Computed values

DD-PBE0 on HSE06 geometries run on cubic diamond (C), substitutional Mo, charge -1, spin 1/2, about D2d symmetry, nucleus: C with 3 C at 1.50 Å and 1 Mo at 1.86 Å, 1.86 Å from the atom with the most spin, mean of 4 alike finished: isotropic ¹³C hyperfine coupling constant = -13.0 MHz, anisotropic ¹³C HFC A_aniso (A∥ = A_iso + 2A_aniso) = 0.68 MHz, net spin within the atom's Voronoi cell = 0.020 electrons